Q: What does harmonic transition-state theory on RPBE//rev-vdW-DF2 give for the reaction chain-C6* → CCCC* + C2* on Si-terminated C54-TiSi2(111) (chain-C6: a chain of bare carbon atoms) (remark: the surface itself rearranges)?
A: The log10 of the forward rate constant in s⁻¹ at 200 °C is 1.7, the log10 of the forward rate constant in s⁻¹ at 300 °C is 3.8, the log10 of the forward rate constant in s⁻¹ at 400 °C is 5.3 and the lg(k$_{rev}$/s⁻¹) at 300 °C, site-normalised, unit coverages is 8.8.

Q: What does rev-vdW-DF2 give for a PhEt overlayer on Mo(321) (1.11 nm² cell, PhEt: ethylbenzene)?
A: The Φ at 0.9 adsorbates per nm² is 3.82 eV, the mean Bader partial charge summed over each adsorbate, at 0.9 adsorbates per square nanometer is -1.07 e, the Φ at 1.8 adsorbates per nm² is 3.34 eV, the mean Bader partial charge summed over each adsorbate, at 1.8 adsorbates per square nanometer is -1.10 e, the Φ at 2.7 adsorbates per nm² is 3.18 eV and the mean Bader partial charge summed over each adsorbate, at 2.7 adsorbates per square nanometer is -0.77 e.

Task: estimate the LAK on r2SCAN geometries result for an O atom (bonded to 2 Ga and 1 Zn; 2.99 Å from the defect) at an O vacancy holding one H (charge -1; as H on metal; the missing O was bonded to 1 In, 1 Ga and 1 Zn; nearest metals In at 2.0 Å, Zn at 2.0 Å, Ga at 2.0 Å, Ga at 3.0 Å and Zn at 3.7 Å) in InGaZnO$_{4}$ in a low-density amorphous state at 4.75 g/cm³ (remark: such values missed their lab check; a learned potential made the glass; it may ionize in a larger cell; metals trap two of the electrons, and in HSE06 such forms are almost never as stable as charge +1).
Answer: ¹⁷O NMR quadrupolar coupling parameter C_Q 4.61 MHz

Q: What does optB88-vdW//rev-vdW-DF2 give for cyclo[C(C)CCHCHCH]_ad → CCHCHCHCC_ad on the (0001) surface of Ru (remark: not checked against measurements)?
A: The ΔE$_{rxn}$ (species adsorbed separately) is -0.42 eV.

Task: estimate the harmonic transition-state theory on optB88-vdW//rev-vdW-DF2 result for RhCl(CO)$_{2}$(ads) → Rh(CO)$_{2}$(ads) + Cl(ads) on Rh(111) at a Cl precoverage of 3.0 nm⁻² (surface cell area 1.01 nm²) (remark: the same calculation in rev-vdW-DF2 missed its lab check on clean surfaces' barriers; may be too fast, as any rise to the separated fragments isn't counted).
Answer: log10 of the forward rate constant in s⁻¹ at 200 °C 7.9, log10 of the forward rate constant in s⁻¹ at 300 °C 8.7, log10 of the forward rate constant in s⁻¹ at 400 °C 9.3 and log10(s$_{r}$) at 300 °C, with s$_{r}$ the reactive sticking coefficient without blocking by the layer 0.0

Q: What does rev-vdW-DF2//r2SCAN+rVV10 give for the reaction O-H* + MoCl5 → O-MoCl4* + HCl at a full inhibitor layer of 1,2,4-triazole (bound by triazole + OH* → C2H2N3* + H2O; 3.4 per nm²) on non-crystalline SiO$_{2}$ with 4.1 surface OH groups per square nanometer (1.45 nm² supercell) (remark: not checked against measurements; one patch of a glass that a learned potential made; the slab has a lower form)?
A: The energy of the transition state with respect to the separated reactants is 2.12 eV, the activation energy from the adsorbed state is 3.47 eV, the increase in TS energy caused by the inhibitor, relative to the uninhibited surface, each at its best site is 2.43 eV, the energy of the adsorbed products relative to the separated reactants is 0.48 eV and the reaction energy from the separated reactants to the separated products is 0.90 eV.

Task: estimate the r2SCAN on HSE06 geometries result for $\mathrm{Cu_{Hf}}$ in ZrHfO$_{4}$ [Pc] (polar orthorhombic phase, Hf and Zr in alternate (001) planes, charge -2, spin 1/2, about C1 symmetry, nucleus: Cu with 5 O at 1.99 to 2.21 Å, part of the defect and with the most spin) (remark: transition-metal guests' couplings missed their lab check; much of the isotropic part may be the PAW potential's error; the orbital term is left out, and may be large).
Answer: copper-63 isotropic hyperfine parameter -266 MHz

Task: estimate the r2SCAN result for a free-standing 1.2 nm diameter [110] nanowire of RuAl [Pm-3m] (36 atoms per repeat, as Al18Ru18) (remark: magnetic here, unlike the bulk, perhaps spuriously; functionals differ widely on its moments).
Answer: electronic density of states at the Fermi energy, N(E$_{F}$) 0.575 states/(eV atom)

Task: estimate the ωB97M-V//ωB97X-D3(BJ) result for the gas-phase dissociation HfCl2(NMe2)2⁻ → HfCl(NMe2)2 + Cl⁻ (remark: not checked against measurements).
Answer: D(0 K) 2.03 eV

Task: estimate the r2SCAN molecular dynamics result for the recoil ejection of F from the surface of Si(100)-(2×1), with one H on each dimer atom, then modified (H replaced by F: 3.4 per nm²) (kick along the outward normal to the F atom, which has 1 F-Si bond to the surface and is outermost, 1.18 nm² cell at 0 K, one trajectory after a recoil of 6.824 eV).
Answer: normal translational energy E$_{n}$ of F at time 6.76 fs 5.22 eV, normal translational energy E$_{n}$ of F at time 14.86 fs 3.35 eV, normal translational energy E$_{n}$ of F at time 23.86 fs 2.12 eV, normal translational energy E$_{n}$ of F at time 35.86 fs 1.35 eV, normal translational energy E$_{n}$ of F at time 50.86 fs 0.93 eV and normal translational energy E$_{n}$ of F at time 67.36 fs 0.75 eV

Q: What does HSE06 on r2SCAN+rVV10 geometries give for an unsupported 2-cation-layer ZrO$_{2}$ (110) slab cleaved from the tetragonal P42/nmc phase (indexing cell: 3.6 × 3.6 × 5.2 Å, adsorbates: none, symmetry: constrained) (remark: not checked against measurements)?
A: The bulk energy difference ΔE, parent phase minus monoclinic (P21/c) phase is 95.3 meV per cation.

Q: What does PBEsol ΔSCF on r2SCAN+rVV10 geometries give for a surface Ti atom (bonded to F and 4 O; 1.4 Å below the surface's top heavy atom; one of 6 alike) of fluorinated anatase TiO2(001), with 4.7 terminal F per nm² (remark: its lab check passed, but had no case like this; the real surface's full reconstruction is left out; its calibration, in a metal, may not carry over; less sure for a transition metal in a compound)?
A: The E$_{B}$(Ti 2p3/2) (E$_{vac}$ = 0, calibrated to one experimental line) is 463.89 eV.

Q: What does r2SCAN-D4//PBE0-D3(BJ) give for the gas-phase reaction Bi(NEtMe)3 + NH3 → Bi(NH2)(NEtMe)2 + HNEtMe (remark: not checked against measurements; the barrier from the reactants' complex may be much higher)?
A: The one-step barrier height in enthalpy at 298 K with respect to the free reactants is 41.8 kJ mol⁻¹.

Task: estimate the B3LYP-D4/C-PCM result for the intermediate in the aqueous cleavage of the Si-Br bond of Si(SiH3)3-Br (a cluster model of silicon after a halogen's etch) by HF (1 further explicit water, etchant at 1 mol/L, associative path; at this point: adduct).
Answer: distance between the central Si and the leaving Br 2.808 Å, length of the new Si-F bond 1.791 Å and angle of the new bond relative to the bond to the leaving group 180 °

Task: estimate the rev-vdW-DF2 result for PF2 adsorbed on Al/Rh-terminated RhAl(110).
Answer: Bader charge on the adsorbate (net) -0.14 e, adsorption-induced work function change at a coverage of one adsorbate per 1.01 nm² 0.24 eV and highest-frequency harmonic mode of the adsorbate 779 1/cm

Task: estimate the LC-ωPBE-D3(BJ)/SMD//B3LYP-D4 result for the aqueous cleavage of the Si-O bond of Si(OH)2F-OSi(OH)3 (a cluster model of SiO2) by HF2⁻ (3 further explicit waters, etchant at 1 mol/L, associative path) (remark: this method missed its lab check; the change with temperature is unreliable).
Answer: base-10 logarithm of the per-bond Eyring rate in s⁻¹ at 80 °C and an etchant concentration of 1 mol L⁻¹ 4.7

Task: estimate the HSE06//r2SCAN+rVV10 result for the reaction OH(surface) + 1/2 Br2(g) → Br(surface) + 1/2 O2(g) + 1/2 H2(g) on GaN(0001) with 75% of the surface Ga atoms terminated by OH and 25% by H$_{2}$O, after replacement of 1.0 OH/nm² with Br (1.05 nm² surface cell) (remark: not checked against measurements; the polar slab has an unscreened field; the starting surface has a lower form).
Answer: mean differential reaction energy over the range from zero to this coverage 1.38 eV

Task: estimate the rev-vdW-DF2 result for the reaction (Cp)* → CHCHCHCHCH* on Si-terminated NiSi2(111) (remark: not checked against measurements).
Answer: ΔE$_{rxn}$ (species adsorbed separately) 0.44 eV

Task: estimate the ωB97M-V//ωB97X-D3(BJ) result for the gas-phase dissociative ionization e⁻ + InMeF(dmp) → InMeF + dmp⁺ (rearranged) + 2 e⁻ (dmp: 3-dimethylaminopropyl) (remark: not checked against measurements).
Answer: thermodynamic threshold energy at 0 K 8.32 eV

Q: What does HSE06-D3(BJ)//r2SCAN+rVV10 give for the reaction AlH* + 2 F* → Al vacancy + AlHF2(g) at a top Al atom (originally bonded to 5 F) on (11$\bar{2}$0)-oriented α-AlF$_{3}$ (1.39 nm² surface cell) (remark: not checked against measurements)?
A: The energy required for desorption of the etch product is 3.79 eV.

Q: What does harmonic transition-state theory on optB88-vdW//rev-vdW-DF2 give for the reaction Si2H6* → 2 SiH3* on Si-terminated CoSi2(111) precovered with 3.6 CO per nm² (surface cell area 1.12 nm²) (remark: the same calculation in rev-vdW-DF2 missed its lab check on clean surfaces' barriers)?
A: The log10 of the forward rate constant in s⁻¹ at 200 °C is -2.1, the log10 of the forward rate constant in s⁻¹ at 300 °C is 0.2, the log10 of the forward rate constant in s⁻¹ at 400 °C is 1.9, the lg(k$_{rev}$/s⁻¹) at 300 °C, site-normalised, unit coverages is -4.1 and the log10(s$_{r}$) at 300 °C, with s$_{r}$ the reactive sticking coefficient without blocking by the layer is -10.9.

Q: What does ωB97M-V/SMD//B3LYP-D4 with 12 explicit outer waters and a learned potential's vibrations give for the aqueous conversion of [Hg(OH)2(H2O)] (T-shaped, singlet) to [Hg(OH)2] (linear, singlet) (balanced by liquid water) (remark: not checked against measurements; unsure by about 10 kJ/mol)?
A: The ΔG°(25 °C) is 4.0 kJ mol⁻¹.

Task: estimate the BEEF-vdW on rev-vdW-DF2 geometries result for an ordered monolayer of the carboxylic acid C12H24O2 (R-COOH → RCOO* + ½ H2, R = undecyl) on bare Cu(111) (3.64 molecules per nm², 1 per cell) (remark: this kind of calculation missed its lab check; such changes were mostly too negative).
Answer: coating-induced work function change -0.71 eV

Task: estimate the rev-vdW-DF2 result for CH$_{3}$CNCH$_{2}$ on Ni/Si-terminated NiSi(111).
Answer: minimum bond length from adsorbed-species carbon to surface silicon 1.95 Å, minimum bond length from adsorbed-species nitrogen to surface silicon 1.77 Å, minimum bond length from adsorbed-species carbon to surface nickel 2.01 Å, C–H bond distance in the adsorbate 1.10 Å, maximum C–N bond distance in the adsorbate 1.46 Å and r(C–C) within the adsorbate 1.52 Å